{"compound": "rock salt MgO", "system": "titanium-hydrogen pair (Ti_Mg–H_i), charge +1, C3v symmetry, local vibrational mode: the highest of 2, mainly a stretch of Ti-H", "method": "RPBE at r2SCAN's lattice", "mode frequency (harmonic) [cm⁻¹]": 2079}
{"compound": "HfO2", "space_group": "Pca21", "system": "La on Hf's site next to Si on Hf's site, charge 0, spin 1/2, about C1 symmetry, nucleus: Hf with 7 O at 2.06 to 2.20 Å, 2.14 Å from the atom with the most spin", "method": "r2SCAN on HSE06 geometries", "remark": "a lower, rearranged state exists; the electron may be partly the host's own; the isotropic part lacks core polarization", "isotropic component of the ¹⁷⁷Hf hyperfine tensor [MHz]": -14.2, "¹⁷⁷Hf anisotropic hyperfine parameter b (A∥ = a + 2b) [MHz]": -0.52}
{"compound": "a single W adatom on Al(111) under 3% of biaxial tension", "method": "r2SCAN+rVV10", "remark": "this method missed its lab check on metal adatoms; functionals disagree on its spin", "adatom adsorption energy E_ads (gas-phase atom as zero, negative if bound) [eV]": -4.151}
{"compound": "amorphous oxide with a metal composition of In:Ga:Zn = 2:1:3", "system": "O atom (bonded to 1 In and 3 Zn at 2.03 to 2.21 Å), undefected host, quenched structure no. 5", "method": "HSE06 on r2SCAN geometries", "remark": "such values missed their lab check; a learned potential made the glass", "¹⁷O quadrupolar coupling constant C_Q [MHz]": -3.03}
{"compound": "gas-phase abstraction WH2Cp2 + O → WHCp2 + OH", "method": "transition-state theory with Eckart tunneling on PW6B95-D3(BJ)//ωB97X-D3(BJ)", "remark": "not checked against measurements; in ωB97M-V at 300 °C it's limited by collisions, so only an upper bound; the pair may lose H2 instead; overstated, as the saddle lies below the reactants; the pair may be trapped as a complex; strong spin-orbit coupling is left out", "log₁₀[k_∞(100 °C)/(cm³ molec⁻¹ s⁻¹)]": -9.2, "log₁₀[k_∞(200 °C)/(cm³ molec⁻¹ s⁻¹)]": -9.2, "log₁₀[k_∞(300 °C)/(cm³ molec⁻¹ s⁻¹)]": -9.2, "log₁₀[k_∞(400 °C)/(cm³ molec⁻¹ s⁻¹)]": -9.1}
{"compound": "non-crystalline Ga-Zn oxide of metal composition Ga:Zn = 1:2", "system": "Zn atom (bonded to 4 O; 2.76 Å from the defect) at interstitial H (charge -1; as a hydroxyl; nearest metals Ga at 2.3 Å, Zn at 2.4 Å, Ga at 2.6 Å, Ga at 2.7 Å and Zn at 2.8 Å)", "method": "LAK on r2SCAN geometries", "remark": "such values missed their lab check; a learned potential made the glass; it may ionize in a larger cell; metals trap two of the electrons, and in HSE06 such forms are almost never as stable as charge +1", "⁶⁷Zn C_Q [MHz]": -7.1}
{"compound": "aqueous conversion of [Zr(C7H4O3)(H2O)6]²⁺ (square antiprismatic, singlet, ligand bound by 1 carboxyl O and 1 phenolic O) to [Zr(C7H5O3)(OH)(H2O)5]²⁺ (dodecahedral, singlet, ligand bound by 2 carboxyl O, protonated at phenolic O)", "system": "balanced by liquid water; ligand, in any protonation state: salicylate", "method": "r2SCAN-D4/SMD//B3LYP-D4 with no outer waters", "remark": "not checked against measurements", "standard Gibbs energy change (ΔG°, 25 °C) [kJ/mol]": 3.1}
{"compound": "F-decorated V_N near the interface between Si3N4 and the polar GaN surfaces", "system": "Si3N4/GaN interface 1, gallium-polar (0001) orientation of the GaN, 1.4 Å into the GaN", "method": "HISS", "remark": "one site in one model; a metastable level in HSE06; the same calculation in HSE06 missed its lab check", "thermodynamic charge-state transition energy (+2/+1) from the valence band top of GaN [eV]": 3.43, "thermodynamic charge-state transition energy (+1/0) from the valence band top of GaN [eV]": 2.77}
{"compound": "ordered Ga0.875Al0.125As", "space_group": "F-43m", "system": "substitutional tungsten impurity at the aluminum site (W_Al), alloy with an ordered atomic arrangement", "method": "HSE06", "highest stable charge state [e]": 1}
{"compound": "amorphous In-Ga-Zn oxide (In:Ga:Zn = 1:1:4)", "system": "Zn atom (bonded to 4 O; to 5 O without the defect; 1.98 Å from the defect) at an O vacancy (charge +2; the missing O was bonded to 1 Ga and 3 Zn; nearest metals Ga at 1.8 Å, Zn at 2.0 Å, Zn at 2.3 Å, Zn at 2.5 Å and Ga at 2.9 Å)", "method": "LAK on r2SCAN geometries", "remark": "such values missed their lab check; a learned potential made the glass", "⁶⁷Zn C_Q [MHz]": -28.9}
{"compound": "the reaction cyclo[C(CH3)(O)CHCHCHCH]* → cyclo[C(CH3)(O)CHCCHCH]* + H* on Rh(100)", "method": "harmonic transition-state theory on r2SCAN+rVV10//rev-vdW-DF2", "remark": "the same calculation in rev-vdW-DF2 missed its lab check on barriers", "200 °C forward rate constant, log10(k/s⁻¹)": 5.4, "300 °C forward rate constant, log10(k/s⁻¹)": 6.8, "400 °C forward rate constant, log10(k/s⁻¹)": 7.8, "log10 of the site-normalized backward rate constant in s⁻¹ at unit coverages, 300 °C": 8.6}
{"compound": "amorphous Si3N4 with 4.3 NH2 and 4.3 NH per nm²", "system": "etch step (*N)2(*NH)SiF + HF(g) + NH3(g) → (*N)2SiF2 + *NH2 + NH3(g) (HF breaking the Si-N back bond (to *NH), with NH3 as the proton's relay), at the Si that starts bonded to F at 1.61, N at 1.70, N at 1.78 and N at 1.82 Å, whose 1.70 Å bond breaks, 1.16 nm² cell", "method": "HSE06-D3(BJ)//r2SCAN+rVV10", "remark": "r2SCAN+rVV10 missed its lab check on barriers; a barrierless path may exist; a higher saddle may lie on the way; its edge-sharing tetrahedra may be unusually reactive; one patch of a glass that a learned potential made; one site of one small amorphous model; other bonds change too; the saddle covers only a later part of the step; the saddle may be that of another motion; the surface is metastable, as it has a lower form", "kinetic barrier from the starting point of the reaction pathway [eV]": 4.15, "energy of the transition state with respect to the infinitely separated reactants [eV]": 1.18, "overall activation energy (maximum energy rise from any state to any later state, desorption included) [eV]": 4.27}
{"compound": "first intermediate in the aqueous cleavage of the Si-H bond of Si(OSiH3)(SiH3)2-H (a cluster model of silicon's native oxide) by HF with H3O⁺", "system": "3 further explicit waters, etchant at 1 mol/L, its parts already together, associative path; at this point: adduct", "method": "ωB97M-V/SMD//B3LYP-D4", "WBI of the Si–H bond to the leaving group": 0.92, "IAO-derived charge of the silicon center [e]": 0.67, "partial charge on the leaving hydrogen from intrinsic atomic orbital analysis [e]": -0.14, "Wiberg bond index (WBI) for the new Si-F bond": 0.47}
{"compound": "GeO2 in non-crystalline form", "system": "reaction Ge-O + HBr → Ge-Br + H-O of one molecule with one Ge-O bond, reaction product at one 1.74 Å bond chosen for a low-energy saddle point, where the attacked Ge had 4 O neighbours and the leaving O had 2 Ge, its other bond lying at 131° to this one", "method": "r2SCAN+rVV10", "remark": "a learned potential made the glass; the attacked bond doesn't fully break", "net Bader charge of the germanium atom under attack [e]": 2.35, "net atomic charge of the leaving O from Bader analysis [e]": -1.31, "q_Bader(Br of the molecule) [e]": -0.48, "transferred-H Bader charge [e]": 0.68}
{"compound": "clean GaN(11-20) surface", "system": "reaction AsH3(g) → AsH2* + H* (dissociative adsorption; AsH2 goes to the Ga atom and H to the N atom) at two bonded surface atoms (bare Ga and bare N), cell area 1.14 nm²", "method": "transition-state theory on HSE06-D3(BJ)//r2SCAN+rVV10", "remark": "r2SCAN+rVV10 missed its lab check on barriers; a higher saddle may lie on the way", "log10 of the reaction rate per free site (s⁻¹) from the gas phase at 1 Torr and 700 °C": 2.0, "log10 of the reaction rate per free site (s⁻¹) from the gas phase at 1 Torr and 900 °C": 2.3, "log10 of the reaction rate per free site (s⁻¹) from the gas phase at 1 Torr and 1100 °C": 2.5, "log10(k/s⁻¹) from the adsorbed state at 700 °C": 7.5, "log10(k/s⁻¹) from the adsorbed state at 900 °C": 8.5, "log10(k/s⁻¹) from the adsorbed state at 1100 °C": 9.2}
{"compound": "Al2SbAs", "space_group": "P-4m2", "system": "Er on Al's site, an ordered alloy, with the pure elements as reservoirs", "method": "r2SCAN+rVV10 with HSE06 band edges", "remark": "the guest's 4f shell is frozen; not checked against measurements", "ΔH_f (E_F = E_VBM + E_g/2) [eV]": -0.39, "most stable charge state with the Fermi level at midgap [e]": 0.00}
{"compound": "gaseous ZnCl2(NCMe)", "system": "name: (acetonitrile)dichlorozinc", "method": "binary-encounter-Bethe (BEB) theory on G0W0 levels//ωB97X-D3(BJ)", "remark": "not checked against measurements", "electron-impact total ionization cross section (TICS) at 12 eV [Å²]": 0.620, "electron-impact total ionization cross section (TICS) at 15 eV [Å²]": 2.52, "electron-impact total ionization cross section (TICS) at 20 eV [Å²]": 5.70, "electron-impact total ionization cross section (TICS) at 30 eV [Å²]": 10.3, "electron-impact total ionization cross section (TICS) at 50 eV [Å²]": 14.4, "electron-impact total ionization cross section (TICS) at 70 eV [Å²]": 15.4}
{"compound": "bilayer of ZrSSe (S-Zr-Se from the bottom) on GaSe midway between AbbA BcA and AbbA CaB stacking", "system": "stacking sequence read from the bottom up, capital letters denote anions, lattice-matched by strain", "method": "r2SCAN+rVV10", "remark": "not checked against measurements", "total-energy difference E_tot − E_tot(AbbA BcA) [meV per unit cell]": 19.25, "spacing of the atomic planes bounding the van der Waals gap [Å]": 3.276, "Δφ (electrostatic potential in vacuum, above minus below) [mV]": -111.4}
{"compound": "non-crystalline In-Zn oxide of metal composition In:Zn = 1:1", "system": "In atom (bonded to 5 O; 2.84 Å from the defect) at interstitial H (charge +1; as a hydroxyl; nearest metals In at 2.6 Å, In at 2.7 Å, In at 2.7 Å, In at 2.8 Å and In at 2.9 Å)", "method": "r2SCAN", "remark": "not checked against measurements; a learned potential made the glass; without the cell's charged background, about 0.2 eV higher per unit of positive charge; with the core hole its sign may differ", "In 1s binding energy shift without final-state effects, relative to the In average in the defect-free film [eV]": 0.12, "initial-state In 1s core-level binding energy shift relative to the same atom in the defect-free structure [eV]": 0.12}
{"compound": "monoclinic Ga2O3", "system": "titanium-zinc pair (Ti_Ga–Zn_Ga), ground-state structure at each charge state q", "method": "HSE06", "remark": "the supercell may bias an open shell's anisotropy; not checked against measurements", "linear strain dependence of the formation energy under in-plane biaxial tension on (001), defect charge -1, Fermi level pinned at the valence band edge [meV/%]": -105, "∂E_form/∂ε for [100] uniaxial loading with free lateral relaxation, tensile strain positive, charge -1, Fermi energy at the VBM [meV/%]": -19}
{"compound": "non-crystalline In-Zn oxide of metal composition In:Zn = 1:2", "system": "O atom (bonded to 1 In and 3 Zn; 2.72 Å from the defect) at an O vacancy holding two H (charge 0; as two H on metals; the missing O was bonded to 1 In and 3 Zn; nearest metals Zn at 1.9 Å, Zn at 2.0 Å, In at 2.1 Å, Zn at 2.7 Å and Zn at 2.9 Å)", "method": "HSE06 on r2SCAN geometries", "remark": "such values missed their lab check; a learned potential made the glass", "¹⁷O quadrupolar coupling constant C_Q [MHz]": -3.35}
{"compound": "reaction of adsorbed AlH2 with adsorbed CuCl to form adsorbed AlH2Cl and an adsorbed copper atom on Al/Cu-terminated θ-CuAl2(101)", "method": "harmonic transition-state theory on rev-vdW-DF2", "remark": "this method missed its lab check on barriers", "log10 of the site-normalized forward rate constant in s⁻¹ at unit coverages, 200 °C": 9.9, "log10 of the site-normalized forward rate constant in s⁻¹ at unit coverages, 300 °C": 10.3, "log10 of the site-normalized forward rate constant in s⁻¹ at unit coverages, 400 °C": 10.7, "log10 of the site-normalized backward rate constant in s⁻¹ at unit coverages, 300 °C": 8.8}
{"compound": "bixbyite In2O3", "system": "nitrogen-vacancy pair (N_O–V_In), charge +1, spin 1/2, on the In site with 6 O at a mean 2.19 Å, about C1 symmetry, nucleus: In with 6 O at 2.12 to 2.30 Å, 3.04 Å from the atom with the most spin", "method": "DD-PBE0 on HSE06 geometries", "remark": "this charge is never the stable one", "e²Qq/h of ¹¹⁵In [MHz]": 189, "N↑ − N↓ in the atom's Voronoi cell [electrons]": 0.008}
{"compound": "anatase TiO2", "system": "substitutional scandium impurity at the titanium site (Sc_Ti), charge 0, spin 1/2, about C2v symmetry, nucleus: O with 3 Ti at 1.92 to 2.00 Å, 2.69 Å from the atom with the most spin, mean of 4 alike", "method": "r2SCAN on HSE06 geometries", "remark": "a lower, rearranged state exists", "C_Q(¹⁷O) [MHz]": -1.04, "N↑ − N↓ in the atom's Voronoi cell [electrons]": 0.050}
{"compound": "gaseous WF4", "system": "name: tungsten tetrafluoride", "method": "G0W0@ωB97X-D3(BJ)//ωB97X-D3(BJ)", "remark": "not checked against measurements", "binding energy of occupied level 7, counted from the highest, with levels of like energy grouped [eV]": 18.4, "binding energy of occupied level 8, counted from the highest, with levels of like energy grouped [eV]": 19.0, "binding energy of occupied level 9, counted from the highest, with levels of like energy grouped [eV]": 36.8, "binding energy of occupied level 10, counted from the highest, with levels of like energy grouped [eV]": 37.8}
{"compound": "amorphous Ta2O5 with 4.7 OH/nm²", "system": "reaction O-AlMe(OiPr)* + H2O → O-Al(OH)(OiPr)* + CH4 (co-reactant's ligand exchange; following O-H* + AlMe2(OiPr) → O-AlMe(OiPr)* + CH4; the grafted Al is bonded to one O and one OH of the surface), 1.27 nm² supercell", "method": "transition-state theory on RPBE//r2SCAN+rVV10", "remark": "r2SCAN+rVV10 missed its lab check on barriers; one patch of a glass that a learned potential made", "log10(k/s⁻¹) from the adsorbed state at 300 °C": 6.1, "log10(k/s⁻¹) from the adsorbed state at 400 °C": 7.1}
{"compound": "In vacancy in the interface region of HfO2 on In-terminated InAs(001)", "system": "6.7 Å into the InAs from interface 2, the lower cation-terminated (001) face of InAs against HfO2, at a site bonded to 4 As", "method": "HSE06", "remark": "one site in one model; the defect moves or rebonds away from this site; this method missed its lab check", "isotropic hyperfine coupling constant A_iso of the 115In nucleus with the most spin density, charge state 0 [MHz]": 1947.9}
{"compound": "C on O's site with added F near the interface of amorphous Al2O3 on amorphous InGaZnO4", "system": "1.2 Å into the amorphous InGaZnO4 from interface 1", "method": "HISS", "remark": "one site in one model; the glass itself may hold the carrier; a nearby site is lower; a lower state of another sort isn't counted; includes a wider rearrangement of the stack; an unsure charge correction; its depth differs with its charge; the same calculation in HSE06 missed its lab check", "thermodynamic transition level ε(+5/+3) relative to the valence band maximum of amorphous InGaZnO4 [eV]": 3.52}
{"compound": "AuAl2", "space_group": "Fm-3m", "system": "oxygen-vacancy pair (O_i–V_Al)", "method": "PBEsol + defect scattering theory", "remark": "not checked against measurements; a host atom left its site as it relaxed; spin-orbit coupling would change it; only metastable, as the same atoms are lower as a pair", "dilute-limit defect resistivity per at.% [μΩ cm per at.%]": 17.4}
{"compound": "non-crystalline In-Ga oxide of metal composition In:Ga = 1:2", "system": "O atom (bonded to 1 In and 2 Ga; 2.55 Å from the defect) at an O vacancy holding one H (charge -1; as H on metal; the missing O was bonded to 3 Ga; nearest metals Ga at 1.6 Å, Ga at 2.1 Å, Ga at 2.9 Å, In at 3.1 Å and In at 3.4 Å)", "method": "HSE06 on r2SCAN geometries", "remark": "such values missed their lab check; a learned potential made the glass; metals trap two of the electrons, and in HSE06 such forms are almost never as stable as charge +1; includes a lasting rearrangement of the glass", "¹⁷O quadrupolar coupling constant C_Q [MHz]": 5.78}
{"compound": "interstitial Co in amorphous As2Se3", "system": "net charge +1, mean of per-cell minimum-energy sites", "method": "r2SCAN", "remark": "a learned potential made the glass; the guest binds to a flaw of the glass in some cells", "net atomic charge of Co from Bader analysis [e]": 0.54, "net spin moment [μ_B]": 1}
{"compound": "Si substituting for Al at the coincidence interface of Al-terminated θ-CuAl2(001) with Ti(0001)", "system": "solute coverage 1 atom per 1.08 nm², 3:15 coincidence cell, 15° rotation, Ti strained 0.1% and -3.6%", "method": "r2SCAN", "remark": "not checked against measurements; an idealized interface, with no sites tried inside the Ti; the partner has distorted; may depend strongly on the coverage; the host has moments that may be an artifact; the interface was relaxed in a higher electronic state; the fracture surfaces are metastable; the conductor would break within itself first", "surface segregation energy of a substitutional solute from bulk CuAl2 onto the CuAl2 fracture surface (< 0 when bound) [eV]": -0.25}